We ran PBEsol at r²SCAN's lattice on a defect pair of a nitrogen-on-oxygen substitution and an oxygen vacancy defect in indium gallium zinc oxide (InGaZnO$_{4}$) in P2/m (Ga and Zn ordered in rows, charge +1, Cs symmetry) and found that its mean distance from N to 2 Ga neighbours (for the defect's N) is 1.879 Å.